At the r2SCAN level, In4GaAlSb6 [C2] shows an a-axis length of 8.093 Å, a unit-cell edge length b of 24.25 Å, a c-axis lattice parameter of 3.216 Å and a lattice angle β of the conventional cell of 90.29 °.

At the PBEsol level, Hf substituting for Zr in LaZrTe3 [C2/m] (1 in 6) shows a ΔE_sub of 0.33 eV.

According to MEAM (force field), NiPt [I41/amd] has an average volume per atom of 13.1 A^3/atom.

At the HSE06 level, the Ti3AuAl2 (010) surface [#65] (thickness t = 5.9 Å) shows a calculated bandgap energy of 0.00 eV.

At the HSE12 level, a substitutional S impurity at the O site (3-fold site) in Zr3GeO8 [#42] (1-in-16 replacement) shows a calculated widest DOS gap near the Fermi level E_F of 4.347 eV and a calculated energy separation between the highest filled and lowest empty states of 4.347 eV.

According to r2SCAN, Fe6CoNi3 [P4mm] has a density of states N(E) averaged over approximately E_F ± 0.4 eV of 0.704 states/eV per atom, a spin polarization ratio near the Fermi energy of -63.31 % and a highest spin moment of any atom of 2.952 μB.

According to HSE06, the CoAgCu (001) surface [#12] (thickness t = 13.5 Å) has a vacuum work function of 4.03 eV.

At the PBEsol level, Rh4Co5 [I4/mmm] shows a v_t (polycrystal) of 3.343 km/s and a θ_D from elastic constants of 485.8 K.

According to r2SCAN, a substitutional Ni impurity at the Cd site in Cu2CdGeTe4 [#121] (1-in-4 replacement) has an a-axis length of 6.116 Å, a c-axis lattice parameter of 11.95 Å, a doped-site bond distance d_avg, averaged over the 4 nearest neighbours of 2.544 Å and an atomic volume change ΔΩ/Ω_0 of -2.543 %.

According to r2SCAN, LiCdPSe4 [#82] has a ΔH_f of -0.60 eV per atom.

At the r2SCAN level, the FeRh2Al8 (001) surface [#71] (thickness t = 5.3 Å) (remark: not the ground state) shows a surface energy of 1.83 J m-2.

According to PBEsol, a (11-20)-oriented slab of VTlF2 (≈10-Å-thick layer with the outermost Tl substituted by Ga, indices in the ordered crystal's lattice basis) (remark: doubtful) has a density of states N(E) averaged over approximately E_F ± 0.2 eV of 0.303 states/eV per atom and a spin polarization ratio near the Fermi energy of 52.21 %.

At the AM05 level, neutral interstitial O in Hf5ZrN5 [#12] (vs. pure elements, 44 atoms/cell) (remark: doubtful: it includes the strain energy of another functional's geometry) shows a defect formation enthalpy ΔH_f of -4.31 eV.

At the optB88-vdW level, MoRuCoSi3 [#160] shows a density of states N(E) averaged over approximately E_F ± 0.4 eV of 0.365 states/eV per atom.

At the r2SCAN level, the TiVO4 (001) surface [#12] (thickness t = 12.3 Å) shows a magnetic moment per atom of 0.17 Bohr magnetons per atom.

At the HSE06 level, a substitutional In impurity at the Ga site in Sc2GaAl2N5 [#166] (1-in-4 replacement) shows a calculated widest DOS gap near the Fermi level E_F of 2.465 eV and a calculated energy separation between the highest filled and lowest empty states of 2.465 eV.

At the HSE06 level, the neutral Al vacancy (next to 2 Al and 10 Ni) in Ni7Al3 [#12] (Ni-rich case, periodic cell with 30 atoms) (remark: doubtful: it includes the strain energy of another functional's geometry) shows a defect formation enthalpy ΔH_f of 2.13 eV.

At the HSE06 level, Ca substituting for Rb in Rb2LiInF6 [Fm-3m] (1 in 8) (remark: doubtful: it includes the strain energy of another functional's geometry) shows a ΔE_sub of -0.21 eV.

At the MS-PBEl level, a substitutional Na impurity at the Si site in dizirconium silicide (Zr2Si) [#140] (dopant: Na, 6.25%) shows a density of states N(E) averaged over approximately E_F ± 0.4 eV of 0.603 states/eV per atom.

According to r2SCAN, the ordered Hg0.25Zn0.75S (11-20) surface [#156] (thickness t = 5.8 Å) has a surface energy of 0.43 J m-2.

At the MS-PBEl level, the Si3C (001) surface [#63] (thickness t = 8.3 Å) shows a density of states N(E) averaged over approximately E_F ± 0.2 eV of 0.459 states/eV per atom.

According to r2SCAN, neutral interstitial C in La6In2NO [#225] (40-atom supercell) has a density of states N(E) averaged over approximately E_F ± 0.4 eV of 0.515 states/eV per atom.

According to HSE06, the neutral Se vacancy (next to 2 Cr and 1 Sn) in Sn2Cr3Se8 [#12] (26-atom supercell) has a total magnetic moment per cell of 18.43 μB and a highest spin moment of any atom of 3.508 μB.

According to PBEsol, Pb substituting for Ag in Ag2MnSnS4 [I-42m] (1 in 8) has a ΔE_sub of 0.22 eV.